## hcp Zn (space group P63/mmc, hexagonal), +1% uniaxial strain parallel to [0001]
GGA-PBE results
lowest ω_opt(Γ) (< 0 if imaginary): 65.48 cm^-1

## half-Heusler NbCoSb (space group F-43m)
GGA-PBE results
lowest ω_opt(Γ) (< 0 if imaginary): 186.8 cm^-1

## MgTaO3 (space group Pm-3m)
GGA-PBEsol results
lowest ω_opt(Γ) (< 0 if imaginary): -176.5 cm^-1

## Mg2TiZrO6 (space group R3)
MACE-MPA-0 (machine-learned potential) results
lowest ω_opt(Γ) (< 0 if imaginary): 186.5 cm^-1

## ordered GaTe0.25Se0.25S0.5 (space group P3m1, trigonal), +1.6% equibiaxial strain in (0001)
SevenNet-0+D3(BJ) (machine-learned potential) results
lowest ω_opt(Γ) (< 0 if imaginary): 19.25 cm^-1

## Au2 In1 Sb3 (space group P3m1, trigonal)
PET-OMAD-S (machine-learned potential) results
lowest ω_opt(Γ) (< 0 if imaginary): 19.38 cm^-1

## Hg1 Li1 Na1 Te2 (space group P-4m2, tetragonal)
GGA-PBEsol results
lowest ω_opt(Γ) (< 0 if imaginary): 31.06 cm^-1

## Pb2CoZnO4 (space group P4/mmm)
MACE-MPA-0 (machine-learned potential) results
lowest ω_opt(Γ) (< 0 if imaginary): -92.48 cm^-1